Simulation summary

When cubic NaO₃Ta (Pm3̄m, no. 221) is calculated with DFT-PBE, the theoretical electronic band gap is 2.33 eV. In experiments on NaO3Ta (orthorhombic, Pnma), the band gap is 4.1 eV (direct).